DFT results

Si, Al interstitial (Alᵢ), q = +1, point group Td; r2SCAN; mean Al–Si distance over 4 neighbors of the defect Al atom in a 64-site cell with one k-point 2.473 Å; total spin magnetic moment 0 μ_B